Crystal  Symmetry  Theory  Remark  E_form [eV per atom]
Pb2GeSi5  Cm  PBE+rVV10L  doubtful: it includes the strain energy of another functional's geometry  0.31